the acid hydrolysis of the Si–F bond in Si(SiH3)3–F (a cluster model of halogen-etched silicon) by H3O⁺ in aqueous solution (1 further explicit water, etchant at 1 mol/L, direct path with no adduct) was studied in ωB97M-V/SMD//B3LYP-D4 (remark: this method missed its lab check; the change with temperature is unreliable; rough, as its top isn't a saddle; with so few waters the separated reactants lie too high, so the etchant seems too reactive), where its free energy of activation ΔG_act (80 °C, max. rise from reactants or any prior minimum) equals 110.7 kJ mol⁻¹, its log10(k_Eyring/s⁻¹) per bond at 80 °C with 1 mol/L etchant equals -3.5, its free energy of activation ΔG_act (160 °C, max. rise from reactants or any prior minimum) equals 122.2 kJ mol⁻¹ and its log10(k_Eyring/s⁻¹) per bond at 160 °C with 1 mol/L etchant equals -1.8. Ge-H oxidation of the Ge model cluster GeH2(GeH3)-H by HO2⁻(aq) (3 additional explicit water molecules, 1 M etchant, single-step oxidation) was studied in ωB97M-V/SMD//B3LYP-D4 (remark: this method missed its lab check; the change with temperature is unreliable; B3LYP-D4 and ωB97M-V disagree, so the saddle may be misplaced; probably too high, as this functional overestimates saddles with a long O-O bond; ωB97M-V's barriers for Ge and SiGe are far above those from measured etch rates), where its free energy of activation ΔG_act (80 °C, max. rise from reactants or any prior minimum) equals 148.4 kJ mol⁻¹ and its log10(k_Eyring/s⁻¹) per bond at 80 °C with 1 mol/L etchant equals -9.1. Within ωB97M-V/SMD//B3LYP-D4, the aqueous cleavage of the Si-N bond of Si(NH2)3-N(SiH3)2 (a cluster model of silicon nitride) by acetic acid (3 additional explicit H₂O, etchant at 1 mol L⁻¹, associative reaction path) (remark: this method missed its lab check; the change with temperature is unreliable; probably overstates the barrier, as another protonated group would leave first; ωB97M-V's Si-N barriers are far below those from measured etch rates) is found to have a free energy of activation ΔG_act (80 °C, max. rise from reactants or any prior minimum) of 104.6 kJ mol⁻¹ and a log10(k_Eyring/s⁻¹) per bond at 80 °C with 1 mol/L etchant of -2.6. HCl-induced Sn–N bond rupture in the oxidized tin nitride surface model Sn(OH)3-NHSn(OH)3 under aqueous conditions (1 M pre-complexed etchant, +3 explicit H2O, new metal-ligand bond forms first) was studied in ωB97M-V/SMD//B3LYP-D4 (remark: this method missed its lab check; the change with temperature is unreliable; the metal has fewer neighbors than in many solids, so may react far more easily than its film; the metal may hold too few waters; ωB97M-V's barriers on metals are below measured ones; forms with a further bridge, which can be much lower, were left out), where its free energy of activation ΔG_act (80 °C, max. rise from reactants or any prior minimum) equals 51.7 kJ mol⁻¹ and its log10 of the Eyring rate constant per bond (s⁻¹) at 80 °C and 1 M preassociated etchant equals 5.2. Within ωB97M-V/SMD//B3LYP-D4, neutral Si–N hydrolysis of Si(NH2)3-NHSi(OH)3 (Si3N4 cluster model) in water (associative pathway in pure water, 3 extra explicit H2O) (remark: this method missed its lab check; the change with temperature is unreliable; probably overstates the barrier, as another protonated group would leave first; ωB97M-V's Si-N barriers are far below those from measured etch rates) is found to have a Gibbs free energy of activation ΔG‡ at 80 °C for the greatest climb from the reactants or any previously reached minimum (whether or not on the path) of 67.6 kJ mol⁻¹, a log10 of the reaction rate per bond in 1/s from the Eyring equation for pure water at 80 °C of 2.9, a Gibbs free energy of activation ΔG‡ at 160 °C for the greatest climb from the reactants or any previously reached minimum (whether or not on the path) of 70.6 kJ mol⁻¹ and a log10 of the reaction rate per bond in 1/s from the Eyring equation for pure water at 160 °C of 4.4. Within ωB97M-V/SMD//B3LYP-D4, the wet-etch step in which aqueous OH⁻ breaks the Ge-S bond of the GeS2 cluster model GeH2(OH)-SGeH3 (3 additional explicit H₂O, etchant at 1 mol L⁻¹, associative reaction path) (remark: this method missed its lab check; the change with temperature is unreliable) is found to have a free energy of activation ΔG_act (80 °C, max. rise from reactants or any prior minimum) of 51.0 kJ mol⁻¹ and a log10(k_Eyring/s⁻¹) per bond at 80 °C with 1 mol/L etchant of 5.3. Within ωB97M-V/SMD//B3LYP-D4, the aqueous cleavage of the Si-N bond of Si(OH)2-NH in the ring Si(OH)2NH(SiH2NH)3 (a cluster model of silicon nitride) by HF with H3O⁺ (3 further explicit waters, etchant at 1 mol/L, its parts already together, associative path) (remark: this method missed its lab check; the change with temperature is unreliable; ωB97M-V's Si-N barriers are far below those from measured etch rates) is found to have a free energy of activation ΔG_act (80 °C, max. rise from reactants or any prior minimum) of 39.4 kJ mol⁻¹ and a log10 of the Eyring rate constant per bond (s⁻¹) at 80 °C and 1 M preassociated etchant of 7.0. Within ωB97M-V/SMD//B3LYP-D4, HCl-mediated Si–N bond cleavage in the Si(NHSiH3)3-NH2 cluster model of SiN_x in water (1 M pre-complexed etchant, +3 explicit H2O, associative route) (remark: this method missed its lab check; the change with temperature is unreliable; ωB97M-V's Si-N barriers are far below those from measured etch rates) is found to have a free energy of activation ΔG_act (80 °C, max. rise from reactants or any prior minimum) of 55.7 kJ mol⁻¹ and a log10 of the Eyring rate constant per bond (s⁻¹) at 80 °C and 1 M preassociated etchant of 4.6. Within ωB97M-V/SMD//B3LYP-D4, the aqueous-phase peracetic acid oxidation of the Ge-Si bond in a Ge(SiH3)F2-SiH3 cluster representing SiGe (with 3 extra water molecules treated explicitly, 1 mol L⁻¹ etchant, oxidation via a multistep mechanism) (remark: this method missed its lab check; the change with temperature is unreliable; ωB97M-V's barriers for Ge and SiGe are far above those from measured etch rates) is found to have a free energy of activation ΔG_act (80 °C, max. rise from reactants or any prior minimum) of 74.1 kJ mol⁻¹ and a log10(k_Eyring/s⁻¹) per bond at 80 °C with 1 mol/L etchant of 1.9. the cleavage of the Ge–H bond in the germanium cluster model GeH(GeH3)2–H by HF in aqueous solution (2 more waters included explicitly, 1 mol dm⁻³ etchant, proceeds directly with no adduct) was studied in ωB97M-V/SMD//B3LYP-D4 (remark: this method missed its lab check; the change with temperature is unreliable; ωB97M-V's barriers for Ge and SiGe are far above those from measured etch rates), where its free energy of activation ΔG_act (80 °C, max. rise from reactants or any prior minimum) equals 163.1 kJ mol⁻¹ and its log10(k_Eyring/s⁻¹) per bond at 80 °C with 1 mol/L etchant equals -11.3. aqueous acid attack by H3O⁺ on cluster-modeled SiO2 (Si(OSiH3)3-OSiH3) with hydrolytic Si-O bond rupture (3 additional explicit H₂O, etchant at 1 mol L⁻¹, associative reaction path) was studied in ωB97M-V/SMD//B3LYP-D4 (remark: this method missed its lab check; the change with temperature is unreliable; the vibrations don't confirm a saddle; probably too high, as the hydronium must stay beside the bond), where its free energy of activation ΔG_act (80 °C, max. rise from reactants or any prior minimum) equals 111.6 kJ mol⁻¹, its log10(k_Eyring/s⁻¹) per bond at 80 °C with 1 mol/L etchant equals -3.6, its free energy of activation ΔG_act (160 °C, max. rise from reactants or any prior minimum) equals 129.6 kJ mol⁻¹ and its log10(k_Eyring/s⁻¹) per bond at 160 °C with 1 mol/L etchant equals -2.7. the aqueous cleavage of the Ge-O bond of Ge(OH)3-OSiH3 (a cluster model of SiGe's oxide) by two HF (1 M pre-complexed etchant, +3 explicit H2O, associative route) was studied in ωB97M-V/SMD//B3LYP-D4 (remark: this method missed its lab check; the change with temperature is unreliable), where its free energy of activation ΔG_act (80 °C, max. rise from reactants or any prior minimum) equals 51.1 kJ mol⁻¹ and its log10 of the Eyring rate constant per bond (s⁻¹) at 80 °C and 1 M preassociated etchant equals 5.3. the aqueous-phase reaction of HF2⁻ with Ge(GeH3)F2-GeH3 (Ge cluster model) that breaks the Ge-Ge bond (3 additional explicit H₂O, etchant at 1 mol L⁻¹, associative reaction path) was studied in ωB97M-V/SMD//B3LYP-D4 (remark: this method missed its lab check; the change with temperature is unreliable; the vibrations don't confirm a saddle; B3LYP-D4 and ωB97M-V disagree, so the saddle may be misplaced; ωB97M-V's barriers for Ge and SiGe are far above those from measured etch rates), where its free energy of activation ΔG_act (80 °C, max. rise from reactants or any prior minimum) equals 137.7 kJ mol⁻¹ and its log10(k_Eyring/s⁻¹) per bond at 80 °C with 1 mol/L etchant equals -7.5. the aqueous cleavage of the Si-H bond of Si(SiH3)(SnH3)(OH)-H (a cluster model of SiGeSn) by HF2⁻ (3 further explicit waters, etchant at 1 mol/L, direct path with no adduct) was studied in ωB97M-V/SMD//B3LYP-D4 (remark: this method missed its lab check; the change with temperature is unreliable; a lower path may exist), where its free energy of activation ΔG_act (80 °C, max. rise from reactants or any prior minimum) equals 130.5 kJ mol⁻¹ and its log10(k_Eyring/s⁻¹) per bond at 80 °C with 1 mol/L etchant equals -6.4. the aqueous cleavage of the P-O bond of [PH(O)2-OCH2CH3]⁻ by acid hydrolysis with H3O⁺ (3 more waters included explicitly, 1 mol dm⁻³ etchant, proceeds directly with no adduct) was studied in ωB97M-V/SMD//B3LYP-D4 (remark: this method missed its lab check; the change with temperature is unreliable), where its free energy of activation ΔG_act (80 °C, max. rise from reactants or any prior minimum) equals 113.6 kJ mol⁻¹, its log10(k_Eyring/s⁻¹) per bond at 80 °C with 1 mol/L etchant equals -3.9, its free energy of activation ΔG_act (160 °C, max. rise from reactants or any prior minimum) equals 128.4 kJ mol⁻¹ and its log10(k_Eyring/s⁻¹) per bond at 160 °C with 1 mol/L etchant equals -2.5. Within ωB97M-V/SMD//B3LYP-D4, the aqueous cleavage of the Si-H bond of Si(GeH3)2(SiH3)-H (a cluster model of SiGe) by HF (3 further explicit waters, etchant at 1 mol/L, associative path) (remark: this method missed its lab check; the change with temperature is unreliable) is found to have a free energy of activation ΔG_act (80 °C, max. rise from reactants or any prior minimum) of 98.4 kJ mol⁻¹ and a log10(k_Eyring/s⁻¹) per bond at 80 °C with 1 mol/L etchant of -1.7.